First-principles data

At the AM05 level, Al6P2AsSb3 in P3m1 (remark: doubtful: it includes the strain energy of another functional's geometry) shows an energy of formation of -0.2 eV/atom. According to GAM, Pd5Cu3 in P4/mmm has an energy of formation of -0.1 eV/atom. According to optPBE-vdW, C6H9InF3NO in P2_1/c has an energy of formation of -0.7 eV/atom. At the PET-OMat-S (machine-learned potential) level, CoNi2PdGe4 in Pm shows an energy of formation of -0.3 eV/atom.